When a substitutional Zn impurity at the Mo site (ZnMo) in WC-type molybdenum mononitride (P-6m2, hexagonal) (3.7% Zn) is calculated with HSE06, the density of electronic states g(E) within roughly 0.4 eV on either side of the Fermi level is 0.421 states/eV per atom.

When the CoRhF₆ (11-20) surface (R-3, rhombohedral) (12.4 Å film) is calculated with HISS, the theoretical electronic band gap is 2.19 eV.

When the GaAlNAs (110) surface (P222₁, orthorhombic) (3.6 Å film) is calculated with r²SCAN, the average nearest-neighbor distance is 1.953 Å, the z_max − z_min of the slab's atomic positions is 2.912 Å and the minimum distance between any two atoms is 1.783 Å.

We ran GGA-PBEsol on YScIn2N4 (I-4m2) and found that its ΔEf is -0.88 eV per atom.

When the SrHSBr (11-20) surface (P6₃mc, hexagonal) (9.3 Å film) is calculated with HSE12s, the ionization potential (IP) is 6.84 eV.

When Be on a lattice site (BeCu) in copper (3.7% Be) is calculated with PBEsol+D3(BJ) (remark: doubtful), the density of electronic states g(E) within roughly 0.4 eV on either side of the Fermi level is 0.252 states/eV per atom.

We ran HSE06 on Hf₂Ti₃Si₄ (P2₁/c, monoclinic) and found that its density of electronic states g(E) within roughly 0.4 eV on either side of the Fermi level is 0.445 states/eV per atom.

We ran r²SCAN on the tetragonal silver tantalate (101) surface (4.8 Å film) (remark: doubtful: the cells may differ in a second way, such as a distortion that only some of them made, so their differences needn't come from the stated change) and found that its theoretical minimum direct band gap is 2.557 eV.

When the Sc₂Zn₂O₅ (10-10) surface (P-3m1, trigonal) (8.3 Å film) is calculated with HSE06, the theoretical electronic band gap is 3.32 eV.

When Al3N2As (P3m1) is calculated with MS-B86bl, the density of electronic states g(E) within roughly 0.4 eV on either side of the Fermi level is 0.104 states/eV per atom.

We ran HSE06 on the Hg₂SeTe (010) surface (Pmn2₁, orthorhombic) (9.0 Å film) and found that its theoretical electronic band gap is 1.20 eV.

When the Pd₆Ge₂Sb (10-10) surface (P-62m, hexagonal) (12.3 Å film) is calculated with HSE06, the density of electronic states g(E) within roughly 0.2 eV on either side of the Fermi level is 0.165 states/eV per atom.

When the CaNiSi₃ (100) surface (I4mm, tetragonal) (8.1 Å film) is calculated with HSE06, the work function Φ is 4.14 eV.

We ran r²SCAN on Na2SVO4F3 (P-1) and found that its lattice parameter a is 6.363 Å, its lattice parameter b is 6.419 Å and its c is 7.332 Å.

When a substitutional C impurity at the Se site (CSe) in chalcopyrite copper aluminum selenide (12.5% C) is calculated with r²SCAN, the net μ_spin per cell is 0.062 μ_B and the largest local magnetic moment (spin contribution) is 0.035 μ_B.

We ran r²SCAN on Cd₂SnSiAs₄ (I-42m, tetragonal) and found that its density of electronic states g(E) within roughly 0.4 eV on either side of the Fermi level is 0.114 states/eV per atom.

When the RuRh₃Co₂ (11-20) surface (P3m1, trigonal) (4.0 Å film) is calculated with PBEsol+DMFT, the largest persistent d-electron local moment in the paramagnet is 1.654 μ_B and the largest instantaneous d-electron local moment is 1.915 μ_B.

We ran GGA-PBEsol on CrMn2Co (P4/mmm) (remark: doubtful) and found that its lowest Γ-point phonon frequency excluding acoustic modes (imaginary reported as negative) is 184.1 1/cm.

When a substitutional Ge impurity at the C site (GeC) (9-fold site) in TiCrC (P-62m, hexagonal) (1 in 9) is calculated with HSE06 (remark: doubtful), the net μ_spin per cell is 11.34 μ_B and the largest local magnetic moment (spin contribution) is 1.931 μ_B.

We ran PBEsol0 on a neutral missing As atom (VAs) (3-fold site) in Ba₃Au₂Zn₂As₄ (P-3m1, trigonal) (33-atom cell) and found that its net μ_spin per cell is 1 μ_B and its largest local magnetic moment (spin contribution) is 0.068 μ_B.

We ran rVV10 on Te substituting for Se (site 6 of 6) in Ga3AlSe3S (P3m1) (1 in 18) and found that its theoretical max. energy gap near EF is 0.733 eV and its theoretical occupied-unoccupied gap is 0.733 eV.

When a substitutional Sn impurity at the Nb site (SnNb) in CrNbCN (R3m, rhombohedral) (1 in 7) is calculated with r²SCAN, the lattice parameter a is 3.100 Å, the c is 14.72 Å, the average distance from the impurity site to the 6 nearest atoms is 2.207 Å and the relative change in volume per atom is 1.416 %.

We ran GGA-PBEsol on the (101) surface of NbPd (P4/mmm) (6.9 Å film) and found that its theoretical electronic band gap is 0.00 eV.

When a film with its surfaces parallel to the (100) planes of Ru₂Co₃ (about 11 Å thick ({211} on the underlying cubic axes)) is calculated with r²SCAN, the net magnetization is 1.40 Bohr magnetons per atom.